We ran r2SCAN on HSE06 geometries on the V_O–Zn_Al pair in α-aluminum(III) oxide (space group R-3c, rhombohedral) (charge +2, spin 1/2, about C1 symmetry, nucleus: Al with 6 O at 1.84 to 2.00 Å, 1.87 Å from the atom with the most spin) and found that its ²⁷Al CQ is 2.27 MHz and its net spin within the atom's Voronoi cell is -0.002 electrons.
When the Zr_Al–S_N pair in 2H-aluminium nitride (charge +1, spin 1/2, about Cs symmetry, nucleus: Al with 3 N at 1.85 to 1.86 Å and 1 S at 2.20 Å, 3.75 Å from the atom with the most spin, mean of 2 alike) is calculated with hybrid DFT (HSE06), the ²⁷Al CQ is 12.6 MHz, the electric field gradient asymmetry parameter is 0.16, the net spin within the atom's Voronoi cell is 0.006 electrons, the s-projected spin magnetization within the atom's PAW sphere is 0.001 electrons and the p contribution to the site's PAW-sphere spin magnetisation is 0.002 electrons.